Calculated properties

Q: What does RPBE + a Boltzmann size-effect model give for Laves phase Mg2Cu3Si (orientation-averaged, single crystal, diffuse surface scattering (p = 0)) (remark: not checked against measurements; its bulk resistivity comes from a calculation that missed its lab check)?
A: The thin-film resistivity at 295 K and 5 nm thickness is 26.4 μΩ-cm, the thin-film resistivity at 295 K and 10 nm thickness is 18.4 μΩ-cm, the thin-film resistivity at 295 K and 20 nm thickness is 14.1 μΩ-cm and the thin-film resistivity at 295 K and 50 nm thickness is 11.3 μΩ-cm.